DFT results

Compound, Space group, Functional, Remark, net magnetic moment μ [Bohr magnetons per atom]
MgCo6B6, Cmmm, r2SCAN meta-GGA, -, 0.00
NaMn2SbO6, C2/m, r2SCAN meta-GGA, -, 0.00
zircon-type ZrSiO4, -, r2SCAN meta-GGA, -, 0.00
SiPH6Br, Cm, r2SCAN+D4, -, 0.00
BeH(BH4), C2, r2SCAN meta-GGA, -, 0.00
Mn4AsBr5, C2/m, r2SCAN+U+rVV10, -, 0.00
Tl2Mn2OF5, I4mm, r2SCAN+U, the magnetic order is undecided, 0.90
AgCuF6, R-3, r2SCAN+rVV10, -, 0.00
MgMn2SbO6, P1, r2SCAN meta-GGA, -, 0.10
Ca2PdAu, Fm-3m, DFT (PBE), -, 0.00
Cs3OCl, Cmcm, r2SCAN meta-GGA, -, 0.00
Mn2MoSn, I4/mmm, r2SCAN meta-GGA, -, 0.00
Cs2CuBeF6, Pc, r2SCAN meta-GGA, the magnetic order is undecided, 0.10
HgPt3S4, P2/m, r2SCAN meta-GGA, -, 0.00
ZnFeOCl3, P-4m2, r2SCAN+U+rVV10, -, 0.00
KSb2F11, P-1, r2SCAN meta-GGA, -, 0.00
Ti3Ru3BeGe2, P-62m, r2SCAN meta-GGA, -, 0.00
Mn3CuSi4, R3, r2SCAN meta-GGA, -, 0.52
AgTcO(PO4), C2/c, r2SCAN meta-GGA, -, 0.00
Tb2(O2)3, R-3c, r2SCAN meta-GGA, 4f moments left out, 0.00
WC-type chromium monocarbide, -, r2SCAN meta-GGA, -, 0.00
Sr3CaO4, Pm-3m, r2SCAN meta-GGA, -, 0.00
Rb3SiTe4, Cmcm, r2SCAN+rVV10, -, 0.12
LuCoC2, Amm2, DFT (PBE), -, 0.00